Simulation summary

crystal	space group	method	result
CaLa3Co8P8	P4/mmm	DFT (r2SCAN)	energy of formation -0.97 eV per atom
Mg3ZnGa12	P4/mmm	DFT (r2SCAN)	states at the Fermi level 0.31 per eV per atom